Sc,F-codoped polar orthorhombic Hf0.5Zr0.5O2 (Pca2₁) with Sc on 6.25% of cation sites and F on 3.12% of anion sites, stress-free, Hf15Zr15Sc2O62F2 SQS supercell, one configuration | r2SCAN+rVV10 | O effective coordination number 3.4 | mean O bond length 2.135 Å | F effective coordination number 2.9 | mean F bond length 2.211 Å
monoclinic (P21/c) Hf0.5Zr0.5O2 with Ga on 6.25% of the cation sites and compensating vacancies on 1.56% of the O sites, clamped to the polar phase's (001) plane at +1% biaxial strain, in its own lowest orientation, one quasi-random Hf15Zr15Ga2O63 cell | r2SCAN+rVV10 | O effective coordination number 3.4 | mean O bond length 2.114 Å